Calculated properties

In4CuAg (P4/mmm)
functional: DFT-PBEsol
bulk modulus B_0: 64 GPa

Ni3NbSi4 (R3)
functional: DFT-PBEsol
bulk modulus B_0: 175 GPa

CdBe3Se2Te2 (Fmm2)
functional: MACE-MPA-0 (machine-learned potential)
bulk modulus B_0: 64 GPa

Al4Co3Pt (P4/mmm)
functional: PET-OMat-S (machine-learned potential)
bulk modulus B_0: 178 GPa